formula & symmetry & functional & result \\
\hline
CdTi4ON2 & P-6m2 & DFT (r2SCAN) & formation energy -1.72 eV atom⁻¹ \\
monoclinic Rb2ThMo3O12 & #15 & r2SCAN with spin–orbit coupling & band gap Eg including spin-orbit coupling (r2SCAN) 3.99 eV \\